Simulation summary

Compound  Space group  Case  Functional  Remark  Result
Na₃CH₂Cl₃  Cmme  -  DFT-r2SCAN  -  net magnetic moment μ 0.0 μB per atom
SrPdH  Cmcm  -  DFT-r2SCAN  -  net magnetic moment μ 0.0 μB per atom
BiMn₂O₆  P-31m  neutral vacancy on the oxygen sublattice (V_O)  r2SCAN+U  -  total magnetic moment change ΔM upon vacancy formation 0.58 Bohr magnetons
Au₃In₂Bi  Cmcm  -  r2SCAN+rVV10  -  net magnetic moment μ 0.0 μB per atom
Rh₃TlC(100) surface  Pm-3m  -  DFT-r2SCAN  on the Rh2C side of (100), nearest to Rh  activation barrier E_a for H₂(ads) dissociation calculated with the r2SCAN functional 0.11 eV; DFT-r2SCAN transition-state energy for bond cleavage in H₂ -0.24 eV; E_FS(H₂ dissociation, adjacent fragments, r²SCAN) -0.45 eV
LuPtSn  F-43m  -  r2SCAN+rVV10  -  formation energy per atom -1.1 eV per atom
NbP2  C2/m  (20-1) surface  PET-MAD, on a structure that it relaxed and DFT didn't  -  MLIP adsorption energy E_ads of H at the MLIP-relaxed geometry -0.49 eV
Mg₂Au₃PaO₆  P6₃22  -  DFT-r2SCAN  -  V/N 14 Å3/atom